Simulation summary

Within r2SCAN, rhombohedral In2 Ni3 S2 in No. 166 is found to have a ρ$_{calc}$ of 6.89 g/cc, a formation energy ΔE$_{cp}$ relative to the most competing phases of -67 meV/atom and a DOS at E$_{F}$ of 0.42 per eV per atom.

VO(SeO3) in P21/c was studied in r²SCAN+U, where its volume equals 12.9 Å³/atom.